Crystal	Space group	Case	Theory	Remark	Result	measured
thortveitite (Sc2Si2O7)	C2/m	neutral Sc vacancy, 33-atom cell	DFT (PBEsol)	-	calculated widest gap near the Fermi level 4.449 eV; calculated gap between filled and empty levels 0.047 eV	-
Pb₂Si₂Ge₃C	Fmm2, #42	-	MACE-MPA-0 (machine-learned potential)	-	volume 23 Å³/atom	-
ThCr2Si2-type BaRh₂As₂ (101)	I4/mmm, #139	3.8 Å thin film	DFT (PBEsol)	-	work function 4.4 eV	-
Ge₇Si	P3m1, #156	P incorporated on the Si sublattice, 1-in-4 replacement	SCAN	doubtful	net spin moment of the cell 0.377 μB; largest spin moment on one atom 0.038 μB	-
Na₃PN₂O₆	Imm2, #44	-	PBE+D3(BJ)	-	calculated band gap 2.4 eV	-
InGaAlAs₃ (11-20)	P3m1, #156	6.2 Å thin film	DFT (PBEsol)	-	ionization potential 5.1 eV	-
Fe₂NiC	Cc, #9	-	DFT (PBEsol)	-	magnetic moment 0.9 μB/atom	-
ZrGeTe₄	Cmc2₁, #36	-	PBE+D3(BJ)	doubtful: the gap is so narrow that the bands may be crossed or inverted	calculated smallest direct gap 0.208 eV	-
Ga₅AlP₆	P3m1, #156	neutral Ga vacancy (site 1 of 5), periodic cell with 48 atoms	DFT (PBE)	doubtful	net spin moment of the cell 0.975 μB	-
Pd	Fm-3m	-	rVV10	-	calculated band gap 0.0 eV	band gap = 0 eV (a metal, no gap)
GeCSi₄ (110)	P-1, #2	9.2 Å thin film	DFT (r2SCAN)	-	ionization potential 4.9 eV	-
GeSiO₄ (010)	Cmmm, #65	6.1 Å thin film	PBE0@PBE	-	ionization potential 9.7 eV	-